First-principles data

crystal  space group  theory  Au 5d electron count per atom (filled states)  centroid of the occupied Au 5d PDOS (E$_{F}$ = 0) [eV]
YScPtAu  P4mm  r2SCAN meta-GGA  9.6  -5.17